At the LAK on r2SCAN geometries level, an O atom (bonded to 3 In; 2.77 Å from the defect) at an O vacancy holding one H (charge +1; as H on metal; the missing O was bonded to 3 In and 1 Ga; nearest metals Ga at 1.9 Å, In at 2.5 Å, In at 2.5 Å, In at 2.6 Å and Ga at 3.3 Å) in low-density amorphous structure of InGaZnO$_{4}$ at 5.53 grams per cubic centimetre (remark: such values missed their lab check; a learned potential made the glass) shows a ¹⁷O quadrupolar coupling constant C_Q of 3.37 MHz.